First-principles data

| Crystal | Symmetry | System | Functional | Result |
|---|---|---|---|---|
| GaAl3As2Sb2 | Cm | - | PET-OMat-S (machine-learned potential) | bulk modulus 56 GPa |
| Ag<sub>5</sub>Se<sub>4</sub> (silver selenide) | I4/m, #87 | Cu<sub>Ag</sub> (6-fold site), 1 out of 15 | r²SCAN | substitution energy -0.18 eV |
| Ge7S2Se4Te | R3m | Cl substituting for Te, 1 in 4 | HSE | calculated widest gap near the Fermi level 0.537 eV; calculated gap between filled and empty levels 0.000 eV |
| Zr<sub>3</sub>Fe intermetallic | Cmcm, #63 | - | vdW-DF2 | density of states within about 0.4 eV of the Fermi level 1.281 states/eV per atom |